Ga7InS3Se5 (P3m1, No. 156) by r2SCAN+D3(BJ) => calculated largest E_g near the Fermi energy 1.455 eV, calculated highest occupied to lowest unoccupied eigenvalue gap 1.455 eV
Bi4Sb2Se3Te6 (P3m1, No. 156), phosphorus atom occupying a selenium lattice site (site 3 of 3), 1 out of 9 by HSE06+D3(BJ) => calculated largest E_g near the Fermi energy 0.499 eV, calculated highest occupied to lowest unoccupied eigenvalue gap 0.000 eV